| Compound | Symmetry | System | Functional | Remark | Lowest plasmon energy ħω_p (highest-conductivity or averaged polarization) [eV] |
|---|---|---|---|---|---|
| LiTiNi2 | Fm-3m, #225 | wavelength: 350, thickness: 10 | PBEsol, for the best-conducting or the mean polarisation | above a zero of ε1 at 1.36 eV that is too damped to count | 9.32 |
| Y2MgPd2 | P4/mbm | wavelength: 633, thickness: 10 | PBEsol, for the best-conducting or the mean polarisation | - | 10.72 |
| Ca2Au2Pb | P4/mbm | - | r2SCAN, for the best-conducting or the mean polarisation | - | 10.61 |
| Pd2GeTe6 | P-3m1 | - | r2SCAN, for the best-conducting or the mean polarisation | - | 18.48 |
| AcAu2In | Fm-3m | - | r2SCAN, for the best-conducting or the mean polarisation | - | 11.92 |
| CaMg2Pt2 | I4/mmm | - | r2SCAN, for the best-conducting or the mean polarisation | - | 7.60 |
| YNiAl | P-62m, #189 | - | r2SCAN, for the best-conducting or the mean polarisation | - | 14.83 |
| Ca3Ga2Si4 | P-62m, #189 | - | r2SCAN, for the best-conducting or the mean polarisation | above a zero of ε1 at 1.88 eV that is too damped to count | 14.09 |